Computed values

Within PET-MAD-S 1.6 (machine-learned potential), MgCu2GeSe4 (#121) is found to have a VRH shear modulus G of 22.21 GPa, a Hill-averaged Young's modulus of 59.23 GPa, an elastic stiffness coefficient c11 of 77.18 GPa, an elastic stiffness coefficient c12 of 52.60 GPa, an elastic stiffness coefficient c13 of 49.70 GPa and an elastic stiffness coefficient c33 of 75.13 GPa.
AuNiPt4 (#123) was studied in MACE-MPA-0 (machine-learned potential), where its VRH shear modulus G equals 57.59 GPa, its Hill-averaged Young's modulus equals 158.8 GPa, its elastic stiffness coefficient c11 equals 334.1 GPa, its elastic stiffness coefficient c12 equals 139.5 GPa, its elastic stiffness coefficient c13 equals 188.5 GPa and its elastic stiffness coefficient c33 equals 266.5 GPa.
Ga2PtSr (#166) was studied in PET-OMat-S (machine-learned potential), where its VRH shear modulus G equals 25.83 GPa, its Hill-averaged Young's modulus equals 68.06 GPa, its elastic stiffness coefficient c11 equals 130.9 GPa, its elastic stiffness coefficient c12 equals 64.11 GPa, its elastic stiffness coefficient c13 equals 27.96 GPa and its elastic stiffness coefficient c33 equals 84.76 GPa.
Within PET-OMAD-S (machine-learned potential), Al2Y6C (#225) is found to have a VRH shear modulus G of 41.39 GPa, a Hill-averaged Young's modulus of 99.95 GPa, an elastic stiffness coefficient c11 of 99.47 GPa, an elastic stiffness coefficient c12 of 35.67 GPa, an elastic stiffness coefficient c44 of 49.27 GPa and a νH of 0.207.
AuNi2ZnN (#123) was studied in PET-OMat-S (machine-learned potential), where its VRH shear modulus G equals 50.77 GPa, its Hill-averaged Young's modulus equals 138.1 GPa, its elastic stiffness coefficient c11 equals 269.8 GPa, its elastic stiffness coefficient c12 equals 146.8 GPa, its elastic stiffness coefficient c13 equals 112.1 GPa and its elastic stiffness coefficient c33 equals 218.0 GPa.
Within r²SCAN+rVV10, TiMo2Se6 (#12) is found to have a VRH shear modulus G of 24.80 GPa, a Hill-averaged Young's modulus of 61.69 GPa and a νH of 0.244.
PbRhMnTi (#216) was studied in HSEsol, where its VRH shear modulus G equals 105.2 GPa, its Hill-averaged Young's modulus equals 269.1 GPa, its elastic stiffness coefficient c11 equals 322.8 GPa, its elastic stiffness coefficient c12 equals 143.1 GPa, its elastic stiffness coefficient c44 equals 116.9 GPa and its νH equals 0.279.
Within MACE-MPA-0 (machine-learned potential), CoPtSi (#216) is found to have a VRH shear modulus G of 64.76 GPa, a Hill-averaged Young's modulus of 173.6 GPa, an elastic stiffness coefficient c11 of 289.6 GPa, an elastic stiffness coefficient c12 of 127.5 GPa, an elastic stiffness coefficient c44 of 55.69 GPa and a νH of 0.341.